Relaxed structures from a DFT study of PH3 adsorbed on bare monoclinic ZrO2(001)

They can include metastable forms and reference structures, such as a clean host or a free molecule. Learned potentials proposed many of the starting structures, and made any amorphous part.

A slab (H3O64PZr32), relaxed in r2SCAN+rVV10 with the first 24 atoms held:
100
Lattice="10.2553 0 0 0 10.4642 0 0 0 27" pbc="T T F"
O 4.068 3.734 5
O 9.196 3.734 5
O 4.068 8.966 5
O 9.196 8.966 5
O 1.314 1.067 5.239
O 6.441 1.067 5.239
O 1.314 6.299 5.239
O 6.441 6.299 5.239
Zr 2.827 5.001 5.897
Zr 7.954 5.001 5.897
Zr 2.827 10.233 5.897
Zr 7.954 10.233 5.897
Zr 0.121 2.426 6.085
Zr 5.249 2.426 6.085
Zr 0.121 7.658 6.085
Zr 5.249 7.658 6.085
O 1.55 3.726 6.686
O 6.678 3.726 6.686
O 1.55 8.959 6.686
O 6.678 8.959 6.686
O 3.697 1.302 6.989
O 8.825 1.302 6.989
O 3.697 6.534 6.989
O 8.825 6.534 6.989
O 3.955 3.99 7.608
O 9.081 3.991 7.611
O 3.953 9.223 7.613
O 9.08 9.221 7.614
O 0.93 1.583 7.972
O 6.058 1.583 7.968
O 0.927 6.819 7.973
O 6.058 6.816 7.97
Zr 2.493 2.84 8.501
Zr 7.618 2.839 8.503
Zr 2.489 8.073 8.504
Zr 7.617 8.072 8.508
Zr 4.81 0.237 8.811
Zr 9.94 0.234 8.811
Zr 4.809 5.468 8.81
Zr 9.937 5.468 8.811
O 1.239 4.194 9.328
O 6.359 4.186 9.336
O 1.232 9.416 9.341
O 6.358 9.418 9.339
O 3.272 1.332 9.732
O 8.399 1.328 9.733
O 3.268 6.563 9.734
O 8.393 6.557 9.738
O 3.623 3.902 10.236
O 8.745 3.897 10.24
O 3.612 9.132 10.248
O 8.739 9.122 10.251
O 0.522 1.036 10.649
O 5.657 1.051 10.643
O 5.65 6.28 10.647
O 0.516 6.27 10.657
Zr 2.08 4.993 11.162
Zr 7.212 5.003 11.161
Zr 2.076 10.226 11.173
Zr 7.206 10.229 11.169
Zr 4.406 2.403 11.475
Zr 9.523 2.392 11.475
Zr 4.389 7.626 11.48
Zr 9.517 7.617 11.496
O 0.851 3.622 11.981
O 5.971 3.656 12.013
O 0.82 8.882 12.016
O 5.941 8.895 12.011
O 8.056 1.246 12.372
O 2.935 1.252 12.366
O 2.915 6.48 12.373
O 8.041 6.472 12.383
O 3.213 3.933 12.959
O 8.338 3.929 12.973
O 3.181 9.169 12.988
O 8.311 9.167 12.979
O 0.196 1.518 13.308
O 5.34 1.532 13.305
O 0.178 6.754 13.333
O 5.312 6.755 13.306
Zr 1.674 2.792 13.862
Zr 6.766 2.843 13.9
Zr 6.756 8.05 13.891
Zr 1.615 8.05 13.901
Zr 4.073 0.232 14.075
Zr 9.173 0.236 14.077
Zr 9.157 5.442 14.118
Zr 4.025 5.484 14.079
O 0.552 4.195 14.699
O 5.533 4.18 14.738
O 0.422 9.417 14.748
O 5.572 9.413 14.752
O 2.834 1.489 14.984
O 7.923 1.495 14.995
O 2.803 6.761 14.992
O 7.938 6.792 14.982
P 8.447 4.022 16.554
H 9.25 2.965 17.008
H 7.226 3.683 17.173
H 8.843 5.013 17.482

A slab (H3O64PZr32), relaxed in r2SCAN+rVV10 with the first 24 atoms held:
100
Lattice="10.2553 0 0 0 10.4642 0 0 0 27" pbc="T T F"
O 4.068 3.734 5
O 9.196 3.734 5
O 4.068 8.966 5
O 9.196 8.966 5
O 1.314 1.067 5.239
O 6.441 1.067 5.239
O 1.314 6.299 5.239
O 6.441 6.299 5.239
Zr 2.827 5.001 5.897
Zr 7.954 5.001 5.897
Zr 2.827 10.233 5.897
Zr 7.954 10.233 5.897
Zr 0.121 2.426 6.085
Zr 5.249 2.426 6.085
Zr 0.121 7.658 6.085
Zr 5.249 7.658 6.085
O 1.55 3.726 6.686
O 6.678 3.726 6.686
O 1.55 8.959 6.686
O 6.678 8.959 6.686
O 3.697 1.302 6.989
O 8.825 1.302 6.989
O 3.697 6.534 6.989
O 8.825 6.534 6.989
O 3.954 3.991 7.611
O 9.083 3.99 7.608
O 3.952 9.221 7.614
O 9.08 9.223 7.613
O 0.931 1.583 7.969
O 6.058 1.583 7.971
O 0.93 6.816 7.97
O 6.055 6.819 7.973
Zr 2.491 2.839 8.503
Zr 7.621 2.84 8.501
Zr 2.489 8.072 8.507
Zr 7.617 8.073 8.505
Zr 4.812 0.234 8.811
Zr 9.938 0.237 8.811
Zr 4.81 5.468 8.811
Zr 9.937 5.468 8.81
O 1.232 4.186 9.336
O 6.367 4.194 9.328
O 1.231 9.418 9.339
O 6.36 9.416 9.341
O 3.272 1.328 9.732
O 8.4 1.332 9.732
O 3.265 6.557 9.738
O 8.396 6.563 9.734
O 3.618 3.897 10.24
O 8.751 3.902 10.236
O 8.74 9.132 10.248
O 3.611 9.122 10.251
O 5.65 1.036 10.648
O 0.53 1.051 10.643
O 0.522 6.28 10.647
O 5.644 6.27 10.657
Zr 2.084 5.003 11.161
Zr 7.208 4.993 11.162
Zr 2.078 10.229 11.169
Zr 7.204 10.227 11.173
Zr 4.396 2.392 11.475
Zr 9.534 2.403 11.475
Zr 4.389 7.617 11.496
Zr 9.517 7.626 11.48
O 5.979 3.622 11.981
O 0.843 3.657 12.014
O 0.813 8.895 12.011
O 5.948 8.882 12.016
O 2.929 1.246 12.372
O 8.063 1.252 12.366
O 2.913 6.473 12.383
O 8.043 6.48 12.373
O 3.21 3.93 12.972
O 8.341 3.933 12.958
O 3.183 9.168 12.979
O 8.309 9.169 12.988
O 0.213 1.532 13.305
O 5.324 1.518 13.308
O 0.184 6.755 13.307
O 5.306 6.755 13.334
Zr 1.638 2.844 13.9
Zr 6.802 2.791 13.862
Zr 1.629 8.05 13.891
Zr 6.742 8.051 13.901
Zr 4.045 0.236 14.077
Zr 9.201 0.232 14.075
Zr 4.029 5.442 14.118
Zr 9.152 5.484 14.08
O 0.404 4.18 14.739
O 5.682 4.196 14.698
O 5.549 9.418 14.749
O 0.446 9.414 14.752
O 2.796 1.497 14.995
O 7.962 1.489 14.984
O 2.81 6.792 14.982
O 7.93 6.762 14.992
P 3.324 4.025 16.554
H 4.123 2.963 17.006
H 2.102 3.694 17.175
H 3.731 5.015 17.479

A slab (H3O64PZr32), relaxed in r2SCAN+rVV10 with the first 24 atoms held:
100
Lattice="10.2553 0 0 0 10.4642 0 0 0 27" pbc="T T F"
O 4.068 3.734 5
O 9.196 3.734 5
O 4.068 8.966 5
O 9.196 8.966 5
O 1.314 1.067 5.239
O 6.441 1.067 5.239
O 1.314 6.299 5.239
O 6.441 6.299 5.239
Zr 2.827 5.001 5.897
Zr 7.954 5.001 5.897
Zr 2.827 10.233 5.897
Zr 7.954 10.233 5.897
Zr 0.121 2.426 6.085
Zr 5.249 2.426 6.085
Zr 0.121 7.658 6.085
Zr 5.249 7.658 6.085
O 1.55 3.726 6.686
O 6.678 3.726 6.686
O 1.55 8.959 6.686
O 6.678 8.959 6.686
O 3.697 1.302 6.989
O 8.825 1.302 6.989
O 3.697 6.534 6.989
O 8.825 6.534 6.989
O 3.952 3.991 7.616
O 9.083 3.99 7.609
O 3.953 9.221 7.613
O 9.08 9.223 7.612
O 0.93 1.584 7.968
O 6.058 1.584 7.971
O 0.93 6.817 7.971
O 6.056 6.818 7.972
Zr 2.487 2.841 8.507
Zr 7.619 2.841 8.502
Zr 2.489 8.074 8.507
Zr 7.617 8.073 8.504
Zr 4.811 0.235 8.809
Zr 9.937 0.238 8.81
Zr 4.809 5.47 8.813
Zr 9.939 5.468 8.81
O 1.234 4.19 9.338
O 6.365 4.194 9.329
O 1.231 9.42 9.338
O 6.359 9.417 9.339
O 3.272 1.33 9.733
O 8.399 1.333 9.732
O 3.267 6.562 9.739
O 8.398 6.564 9.734
O 8.75 3.903 10.239
O 3.612 9.127 10.248
O 8.739 9.132 10.247
O 3.615 3.901 10.256
O 5.649 1.037 10.646
O 0.528 1.052 10.64
O 0.523 6.279 10.649
O 5.648 6.274 10.653
Zr 2.081 5.003 11.175
Zr 7.208 4.996 11.163
Zr 2.078 10.234 11.168
Zr 7.202 10.225 11.172
Zr 4.399 2.391 11.477
Zr 9.529 2.399 11.475
Zr 4.387 7.619 11.488
Zr 9.519 7.627 11.478
O 0.849 3.643 12.009
O 5.98 3.624 11.981
O 0.816 8.895 12.006
O 5.951 8.875 12.012
O 8.057 1.249 12.365
O 2.923 1.256 12.372
O 2.922 6.473 12.385
O 8.047 6.481 12.373
O 3.206 3.941 13.023
O 8.341 3.933 12.965
O 3.184 9.175 12.974
O 8.311 9.166 12.987
O 0.204 1.519 13.297
O 5.326 1.515 13.303
O 5.311 6.744 13.324
O 0.191 6.754 13.305
Zr 1.642 2.811 13.896
Zr 6.789 2.802 13.867
Zr 6.756 8.042 13.895
Zr 1.623 8.064 13.89
Zr 4.056 0.23 14.081
Zr 9.185 0.236 14.08
Zr 4.045 5.471 14.137
Zr 9.169 5.475 14.081
O 0.43 4.173 14.731
O 5.648 4.194 14.695
O 0.433 9.419 14.748
O 5.567 9.405 14.742
O 2.806 1.483 14.988
O 7.952 1.501 14.983
O 7.937 6.746 14.987
O 2.813 6.817 14.979
H 2.4 4.501 16.152
H 3.987 3.24 16.661
H 4.205 5.294 16.87
P 3.27 4.298 17.266
